| Compound | Space group | Method | Remark | Total magnetic moment per atom [Bohr magnetons per atom] |
|---|---|---|---|---|
| KCO2N5 | P21/c | r2SCAN | - | 0.00 |
| Ag2S3 | Fdd2, #43 | r2SCAN+rVV10 | - | 0.00 |
| Rb2GeTeO6 | Fm-3m | r2SCAN | - | 0.00 |
| PrTi2Ir2 | I4/mmm | r2SCAN | 4f moments left out | 0.00 |
| Cu2ZnSnS4 | I-4 | HSE06 | - | 0.00 |
| Fe6MnGe | Cmmm, #65 | r2SCAN | - | 1.27 |
| In3PS3 | Pmn2_1, #31 | r2SCAN | - | 0.00 |
| InCd2AgSe4 | I-42m, #121 | r2SCAN+rVV10 | - | 0.00 |